First-principles data

Crystal; Space group; Case; Theory; Result
PbCuAsS4; I-4; I-4 order with 100% unlike pairs; GGA-PBEsol; calculated band gap 1.0 eV
IrZr; P4/mmm; -; LDA; elastic Debye temperature 252.5 K